First-principles data

NiAs-type CuSn [P6<sub>3</sub>/mmc], neutral Va<sub>Cu</sub>, 32-atom cell, Cu-rich growth conditions; GGA-PBE (remark: doubtful: it includes the strain energy of another functional's geometry); defect formation energy: 0.0 eV
monoclinic Mg<sub>4</sub>O<sub>7</sub>Zn<sub>3</sub> [C2/m], Cl<sub>O</sub> (site 4 of 4), substitution level 1/21; GGA-PBE; substitution energy: 4.6 eV
alpha-N<sub>4</sub>Si<sub>3</sub>, neutral Va<sub>Si</sub> (site 2 of 2), supercell size: 28 atoms; GGA-PBE; total spin moment m<sub>s</sub> of the cell: 4 Bohr magnetons
rhombohedral Bi<sub>2</sub>Te<sub>3</sub> [R-3m], 2D sheet, 3 layers thick; r2SCAN+rVV10; E<sub>vac</sub> − E<sub>VBM</sub>: 5.2 eV [measured: Bi2Te3 (R-3m): ionisation energy = 5.3 eV (photoemission threshold)]
rhombohedral GaInSSe [R3m]; optB86b-vdW; effective mass of electrons: 0.12 m_0
trigonal AlBNP [P3m1], (11-20) slab, 11.1-Å-thick slab; GGA-PBEsol; theoretical direct gap E<sub>g</sub>,dir: 1.458 eV
C38-type AlGeMn, neutral Va<sub>Mn</sub>, supercell size: 24 atoms; GGA-PBEsol; DOS within ~0.4 eV of E<sub>F</sub>: 0.479 states/eV per atom; spin polarisation of the electronic states near the Fermi level: -21.59 %; total spin moment m<sub>s</sub> of the cell: 12.58 Bohr magnetons; maximum local spin moment: 2.142 Bohr magnetons
PdSe2 [Pa-3], (001) surface, 6.2 Å film; GGA-PBEsol (remark: doubtful: it includes the strain energy of another functional's geometry); E<sub>surf</sub>: 0.5 J m-2
rhombohedral Hf<sub>3</sub>MoN<sub>6</sub>WZr [R3]; r2SCAN+SOC; DOS within ~0.4 eV of E<sub>F</sub>: 0.389 states/eV per atom
tetragonal Ag<sub>3</sub>Cu<sub>5</sub> [I4/mmm]; GGA-PBEsol; mean atomic volume: 13 Å3/atom
trigonal MgN<sub>2</sub>Sn [P3m1]; PET-OMAD-S (machine-learned potential) (remark: without LO-TO splitting); top zone-centre optical mode: 658 cm⁻¹
wurtzite HgS [P63mc], (11-20) surface, 4.2 Å film; HSE; theoretical direct gap E<sub>g</sub>,dir: 2.404 eV [measured: bulk HgS (cinnabar (alpha), P3121): band gap = 2.1 eV (direct)]
orthorhombic LaO<sub>3</sub>Rh; DFT-LDA; lattice parameter a: 5.712 Å; unit-cell edge length b: 7.778 Å; c lattice constant: 5.384 Å; calculated density: 8.048 g/cm3; mean NN distance: 2.088 Å; shortest interatomic contact: 2.018 Å [measured: a = 3.94 Å (perovskite type, on the paper's own axes), density = 7.866 g/cm³ (perovskite, from unit-cell volume)]
orthorhombic Al<sub>2</sub>LaO<sub>6</sub>Sc [Imm2]; GGA-PBE; heat of formation: -3.2 eV per atom
ZrSSe, neutral Zr vacancy (next to 2 S and 4 Se) in a sheet, 36-atom cell; r²SCAN; conduction band minimum below the vacuum level: 5.2 eV
rhombohedral Ga<sub>2</sub>LaO<sub>6</sub>Y [R32]; GGA-PBE (remark: doubtful); harmonic average of the effective mass of holes over crystal directions: 1.721 m_0
wurtzite ZnO [P63mc]; GGA-PBEsol; theoretical bandgap energy: 0.6 eV [measured: band gap = 3.37 eV (300 K)]
monoclinic As<sub>3</sub>Ga<sub>5</sub>N<sub>2</sub> [Cm], neutral Va<sub>Ga</sub> (next to 4 As), supercell size: 30 atoms; r²SCAN (remark: doubtful: the moment doesn't fit the electron count, so bands are partly filled on this k-mesh); theoretical E<sub>LUMO</sub> − E<sub>HOMO</sub>: 0.000 eV
tetragonal BCTa<sub>4</sub> [I422]; GGA-PBEsol; DOS within ~0.4 eV of E<sub>F</sub>: 0.431 states/eV per atom
rhombohedral GeSb<sub>2</sub>Te<sub>4</sub> [R-3m], (10-11) slab, 3.7-Å-thick slab; GGA-PBE; DOS within ~0.2 eV of E<sub>F</sub>: 0.494 states/eV per atom
cubic O<sub>8</sub>SiSnZn<sub>4</sub> [F-43m]; vdW-DF-cx; heat of formation: -1.8 eV per atom
rhombohedral As<sub>2</sub>Ga<sub>5</sub>P<sub>3</sub> [R3m], (11-20) slab, 5.9-Å-thick slab; HSE03; E<sub>vac</sub> − E<sub>VBM</sub>: 5.6 eV
monoclinic AlO<sub>4</sub>P [P2<sub>1</sub>]; PBE+D3(BJ); theoretical bandgap energy: 5.7 eV [measured: AlO4P (phase not stated): optical gap = 8.1 eV]
BaSiN2 [Cmce]; PET-MAD-S 1.6 (machine-learned potential); heat of formation: -1.4 eV per atom